DFT results

Q: What does HSE06 give for Al6Mg8Sr2KCsSi2N16 (P2/m, monoclinic)?
A: The computed Eg^dir is 4.11 eV.

Task: estimate the HSEsol result for Sn8TlLi6Br24 (C2, monoclinic).
Answer: computed Eg^dir 1.53 eV, computed Eg (with SOC) 1.54 eV, crystal density 4.19 g/cc and energy above the convex hull of competing phases 65 meV per atom

Task: estimate the HSE06 result for AlNb3O6 (P6322).
Answer: computed Eg^dir 2.30 eV

Task: estimate the HSE06 result for Sn2CaS3 (P-3m1, trigonal).
Answer: computed Eg^dir 0.86 eV and computed Eg (with SOC) 0.81 eV

Task: estimate the HSE06 result for YbCaS2 (R-3m, rhombohedral).
Answer: computed Eg^dir 1.29 eV

Q: What does HSE06 give for Sc2GeO5 (C2/c, monoclinic)?
A: The computed Eg^dir is 6.21 eV, the crystal density is 3.98 g/cc and the energy above the convex hull of competing phases is -18 meV per atom.

Task: estimate the HSE06 result for ScYN2 (R-3m, rhombohedral).
Answer: computed Eg^dir 1.70 eV, computed Eg (with SOC) 0.93 eV, crystal density 5.21 g/cc and energy above the convex hull of competing phases 58 meV per atom

Q: What does HSE06 give for MgZrF6 (R-3)?
A: The computed Eg^dir is 9.25 eV.

Q: What does HSE06 give for In2AuKSeS3 (P3m1, trigonal)?
A: The computed Eg^dir is 1.86 eV and the computed Eg (with SOC) is 1.68 eV.

Q: What does HSE06 give for AgLi4I5 (I-4, tetragonal)?
A: The computed Eg^dir is 4.61 eV.

Q: What does HSE06 give for Zr2O3Se (P21, monoclinic)?
A: The computed Eg^dir is 3.78 eV and the computed Eg (with SOC) is 3.56 eV.

Q: What does HSE06 give for Ag2RaGeSe4 (I-42m, tetragonal)?
A: The computed Eg^dir is 1.60 eV.

Q: What does HSE06 give for Sr2As7I (P213)?
A: The computed Eg^dir is 2.22 eV.

Task: estimate the r²SCAN result for ReRbO4 (Pbcn, orthorhombic).
Answer: computed Eg^dir 4.78 eV

Q: What does HSE06 give for GaO (Pbca, orthorhombic)?
A: The computed Eg^dir is 3.11 eV and the computed Eg (with SOC) is 3.11 eV.

Q: What does HSE06+D3 give for B3 MgTe?
A: The computed Eg^dir is 3.52 eV and the crystal density is 3.93 g/cc.
Experiment gives MgTe (F-43m) a band gap of 3.4 eV (zincblende, direct, low temperature). Experiment gives MgTe (wurtzite, P63mc) a density of 3.85 g/cm³.

Q: What does HSE06 give for BeK2SiS4 (P2/c, monoclinic)?
A: The computed Eg^dir is 4.38 eV.

Task: estimate the r²SCANh result for SnCa2AsS6O24 (R3, rhombohedral).
Answer: computed Eg^dir 2.70 eV, computed Eg (with SOC) 2.63 eV, crystal density 2.91 g/cc and energy above the convex hull of competing phases 24 meV per atom

Q: What does HSE06 give for Sn2Ba3As4 (P21/c, monoclinic)?
A: The computed Eg^dir is 1.38 eV.

Task: estimate the HSE06 result for Gd2Mo3O12 (Pba2).
Answer: computed Eg^dir 5.11 eV

Task: estimate the HSE06 result for pyrochlore Hf2La2O7 (Fd-3m, cubic).
Answer: computed Eg^dir 5.95 eV, computed Eg (with SOC) 5.87 eV, crystal density 7.95 g/cc and energy above the convex hull of competing phases -66 meV per atom
When Hf2La2O7 (Fd-3m) is measured, the density is 7.84 g/cm³ (pyrochlore). When Hf2La2O7 (pyrochlore, Fd-3m) is measured, the optical gap is 5.55 eV (film, indirect, annealed at 950 C, transmittance Tauc plot).

Q: What does HSE06 give for BaGeSiO5 (P21/m, monoclinic)?
A: The computed Eg^dir is 5.69 eV, the crystal density is 4.13 g/cc and the energy above the convex hull of competing phases is 22 meV per atom.

Q: What does HSE06+D3 give for Mo2NbO8F (Cc, monoclinic)?
A: The computed Eg^dir is 3.40 eV, the computed Eg (with SOC) is 3.36 eV, the crystal density is 4.43 g/cc and the energy above the convex hull of competing phases is 67 meV per atom.

Q: What does HSE06 give for GaScO3 (R3c, rhombohedral)?
A: The computed Eg^dir is 5.75 eV and the computed Eg (with SOC) is 5.72 eV.

Task: estimate the HSE06 result for ZnBeAsN3 (Cc).
Answer: computed Eg^dir 4.36 eV, computed Eg (with SOC) 4.36 eV, crystal density 5.35 g/cc and energy above the convex hull of competing phases 102 meV per atom

Task: estimate the HSE06 result for ScBiS3 (Pnma, orthorhombic).
Answer: computed Eg^dir 2.63 eV and computed Eg (with SOC) 1.96 eV

Task: estimate the HSE06 result for Ruddlesden–Popper Sn2Ba3O7.
Answer: computed Eg^dir 3.87 eV and computed Eg (with SOC) 3.54 eV

Task: estimate the HSE06 result for Cd4Te3Se (P63mc).
Answer: computed Eg^dir 1.48 eV and computed Eg (with SOC) 1.21 eV

Q: What does HSE06 give for Cd3AsI3 (Cmc21, orthorhombic)?
A: The computed Eg^dir is 2.01 eV.

Q: What does HSE06 give for NiMg2O3 (Immm, orthorhombic)?
A: The computed Eg^dir is 5.35 eV, the crystal density is 4.68 g/cc and the energy above the convex hull of competing phases is 3 meV per atom.

Task: estimate the HSE06 result for ordered Ge0.125Si0.875 (P63mc, hexagonal).
Answer: computed Eg^dir 0.77 eV, computed Eg (with SOC) 0.74 eV, crystal density 2.74 g/cc and energy above the convex hull of competing phases 18 meV per atom

Task: estimate the r²SCAN+U+rVV10 result for NiTc2O8 (P-3m1).
Answer: computed Eg^dir 3.39 eV and computed Eg (with SOC) 3.36 eV